Computed values

BiFeLa3 [R3m] by r2SCAN+rVV10 -> Vzz at the La nucleus 18.6 ×10²¹ V/m², La quadrupolar asymmetry parameter ηQ 0.02, La NQCC (absolute value) 92.5 MHz, highest-frequency La NQR line 19.8 MHz, Vzz at the Fe nucleus -1.01 ×10²¹ V/m², Fe quadrupolar asymmetry parameter ηQ 0.00